PBEsol ΔSCF on r2SCAN+rVV10 geometries run on clean (110) surface of tungsten, surface W atom (bonded to H and 10 W; level with the adsorbate-free surface's top heavy atom; one of 4 alike) beside reacted H2S (split into S (on W) and 2 × H (on W)), θ = 0.88 nm⁻² (remark: its lab check passed, but had no case like this; other products may be lower) finished: W 4f7/2 binding energy (referenced to the Fermi level, calibrated to one measured line) = 31.20 eV, binding energy offset of the tungsten 4f7/2 photoemission peak from the substrate's own peak = -0.19 eV